Calculated properties

r2SCAN meta-GGA run on amorphous InGaZnO4 of low density (5.24 g/cm³), Ga atom (with a share of the trapped electrons; neighbours O at 1.90, 1.92 and 1.95 Å; nearest metal Zn at 2.55 Å; 1.58 Å from the defect) at an O vacancy (charge 0; the missing O was bonded to 1 Ga and 2 Zn; nearest metals Ga at 1.6 Å, Zn at 1.7 Å, Zn at 2.1 Å, Zn at 2.9 Å and Ga at 3.0 Å) (remark: a learned potential made the glass; includes a lasting rearrangement of the glass) finished: gain ΔN_s in sphere-integrated s-state occupation, referenced to the same atom in the defect-free system = 0.10